First-principles data

compound & symmetry & case & method & remark & result \\
\hline
WPt$_{4}$Cu$_{3}$ & I4/mmm, No. 139 & (100)-oriented surface, 7.8 Å film & BEEF-vdW & - & average DOS within approximately ±0.2 eV of the Fermi level 0.721 states/eV per atom \\
HfZrCSi & P4/mmm, No. 123 & (110)-oriented surface, 10.0 Å film & r2SCAN+SOC & - & average DOS within approximately ±0.2 eV of the Fermi level 0.158 states/eV per atom \\
Ba$_{2}$AuCu & Amm2, No. 38 & (010)-oriented surface, 6.8 Å film & hybrid DFT (HSE06) & doubtful & average DOS within approximately ±0.2 eV of the Fermi level 0.699 states/eV per atom \\
SrMgAl$_{4}$ & P6/mmm, No. 191 & (10$\bar{1}$0)-oriented surface, 8.0 Å film & optB88-vdW & doubtful & average DOS within approximately ±0.2 eV of the Fermi level 0.508 states/eV per atom \\
VWRu & - & (100) film, about 8 Å thick, with Fe for the outermost Ru & DFT (LDA) & - & average DOS within approximately ±0.2 eV of the Fermi level 1.142 states/eV per atom; spin polarisation near the Fermi level -23.48 %; largest single-site spin moment (m$_{max}$) 2.449 μB \\
HfTi$_{2}$AlN & Cmcm, No. 63 & - & r2SCAN+SOC & - & average DOS within approximately ±0.2 eV of the Fermi level 0.476 states/eV per atom \\
ReOF$_{2}$ & C2/m, No. 12 & - & DFT (PBEsol) & - & average DOS within approximately ±0.2 eV of the Fermi level 0.206 states/eV per atom \\
HfTi3P2 & I4mm & (100) surface, 5.4 Å film & SCAN+rVV10 & - & average DOS within approximately ±0.2 eV of the Fermi level 1.298 states/eV per atom \\